We ran HSEsol on a Ga2Sc3Zn7(100) slab (space group #12) (t_film = 8.5 Å) (remark: doubtful: it includes the strain energy of another functional's geometry) and found that its surface energy σ is 1.21 J/m2.
We ran r²SCAN on a neutral Ti vacancy defect (site 3 of 3) in CNTiW (space group #143) (supercell size: 36 atoms) and found that its DOS within ~0.4 eV of E_F is 0.371 states/eV per atom.
We ran SOGGA on the (10-10) surface of SrNiO3 (space group P63mc) (13.9 Å film) and found that its ionization potential is 3.97 eV.
When Sb substituting for Pb in Cs2PbCrCl6 (space group I4/m) (1 in 4) is calculated with r²SCAN, the DOS within ~0.4 eV of E_F is 0.162 states/eV per atom, the spin polarization near the Fermi level is 99.96 %, the total spin moment per cell is 17 Bohr magnetons and the largest single-site spin moment (m_max) is 3.811 Bohr magnetons.
We ran PBEsol on a neutral H interstitial defect in IrNi8 (space group #139) (supercell size: 27 atoms) and found that its DOS within ~0.4 eV of E_F is 1.430 states/eV per atom, its spin polarization near the Fermi level is -45.30 %, its total spin moment per cell is 16.81 Bohr magnetons and its largest single-site spin moment (m_max) is 0.708 Bohr magnetons.
We ran r²SCAN on Ga3PdSc2 (space group #194) and found that its formation energy from the elements is -0.74 eV/atom.
We ran BEEF-vdW on substitutional W on the Ta site in Pd9Ta2Zn (space group #123) (substitution level 1/8) and found that its DOS within ~0.4 eV of E_F is 0.618 states/eV per atom.
We ran r²SCAN on a neutral Nb vacancy defect (site 1 of 2) in N4Nb3Zr (space group #187) (supercell size: 32 atoms) and found that its mean outward displacement of first-shell atoms from the defect site is 0.068 Å and its maximum host-atom displacement is 0.087 Å.